Calculated properties

DFT (r2SCAN) predicts that Cu3Ac3Sb4 (I-43d) has a magnetic moment of 0.00 μB/atom. r2SCAN+U predicts that KCoVO4·H2O (Pmn2_1) has a magnetic moment of 0.00 μB/atom. DFT (r2SCAN) predicts that PdNiGe2 (P2_1/m) has a magnetic moment of 0.00 μB/atom. DFT (r2SCAN) gives antiperovskite Ba3SnO (Pm-3m) a magnetic moment of 0.00 μB/atom. r2SCAN+rVV10 predicts that TeO2 (P4_2/ncm) has a magnetic moment of 0.00 μB/atom. DFT (r2SCAN) predicts that Mo2VO6 (P4_2/mnm) has a magnetic moment of 0.00 μB/atom. r2SCAN+rVV10 gives PtCs4Cl2 (I4/mmm) a magnetic moment of 0.00 μB/atom. r2SCAN+U gives FeCuK2F6 (Fm-3m) a magnetic moment of 0.00 μB/atom.